DFT results

Calculations on the dissociation of adsorbed SiH2I2 into adsorbed SiHI2 and H on the Co/Si-terminated CoSi(100) surface with RPBE//rev-vdW-DF2 (remark: not checked against measurements; an adsorbate has partly split) yield a reaction energy at infinite separation of the adsorbed species of -0.15 eV.
Calculations on one triplet O2 molecule in glassy Al2SiO5 with r2SCAN on r2SCAN+rVV10 geometries (remark: not checked against measurements; a learned potential made the glass; the search can miss sites where the gas takes an electron or reacts; in some cells counted from a lower form of the glass) yield a diffusion energy barrier ΔE_diff (top of the easiest pathway through the glass, with the lowest-energy site as zero), median value for 5 cells of 2.12 eV.